Ge dangling bond (backed by three Ge) with added F near the nitrided GeO$_2$/Ge(001) interface, 0.9 angstroms inside the germanium from interface 2 by r2SCAN (remark: one site in one model; a metastable level in HSE06; a lower structure may be missing; the defect moves or rebonds away from this site; the same calculation in HSE06 missed its lab check) → transition level above valence band of Ge (-1/-2) 0.25 eV